rhombohedral Sn2Mn3 [R-3m] by r²SCAN => shear modulus G 46.1 GPa, E-modulus 105 GPa, Poisson's ratio σ 0.13, crystal density 7.10 g/cc, bulk modulus 47.7 GPa, AU 0.08